With transition-state theory on rev-vdW-DF2//r2SCAN+rVV10, we obtain for (cyclopentadienyl)tris(dimethylamido)hafnium adsorbed on a full inhibitor layer of 1-octanethiol (bound by OctSH + OH* → C8H17S* + H2O; 4.2 per nm²) on amorphous HfO2 film surface with an areal OH density of 6.7/nm² (10 Pa gas pressure, 1.19 nm² cell) (remark: not checked against measurements; one patch of a glass that a learned potential made; with estimated vibrations) a log10 of the equilibrium fractional coverage of the molecular (non-dissociated) precursor state at 250 °C, ignoring its reactions of -10.0. Calculations on the reaction C5H9O2* + H2 → tBuCOOH + H* at a full inhibitor layer of pivalic acid (bound by tBuCOOH → C5H9O2* + ½ H2; 3.9 per nm²) on bare TiN(100) surface (1.78 nm² surface unit cell) with RPBE//r2SCAN+rVV10 (remark: r2SCAN+rVV10 missed its lab check on layers' densities and losses; a higher saddle may lie on the way; the reference surface relaxed to a lower form) yield an activation energy from the adsorbed state of 1.66 eV and a ΔETS (vs. separated reactants) of 1.87 eV. Calculations on the reaction O-[C3H9Si]* + Ni(dmap)2 → O-Ni(dmap)* + [C3H9Si]dmap (Ni(dmap)2 = bis(1-dimethylamino-2-propoxo)nickel) at a full inhibitor layer of (dimethylamino)trimethylsilane (bound by SiMe3(NMe2) + H* → SiC3H9* + C2H7N; 0.7 per nm²) on methylated amorphous SiO2 (a model of SiOCH), with 2.8 Si-CH3 and 1.4 OH per nm² (1.45 nm² cell) with optB88-vdW//r2SCAN+rVV10 (remark: not checked against measurements; an unconfirmed saddle; one patch of a glass that a learned potential made; the slab may have a lower form) yield a ΔETS (vs. separated reactants) of 1.14 eV and an activation energy from the adsorbed state of 2.34 eV.